silicon (Si), complex formed by an aluminum substitutional and an interstitial oxygen atom, charge 0, spin 1/2, about Cs symmetry, nucleus: Si with 4 Si at 2.36 to 2.37 Å, 3.66 Å from the atom with the most spin, mean of 2 alike
functional: HSE06
remark: this charge is never the stable one; probably depends on the cell's size; sensitive to the k-mesh; the isotropic part lacks core polarization
principal ²⁹Si hyperfine value (smallest in size): -3.71 MHz
principal ²⁹Si hyperfine value (middle in size): -4.09 MHz
principal ²⁹Si hyperfine value (largest in size): -15.3 MHz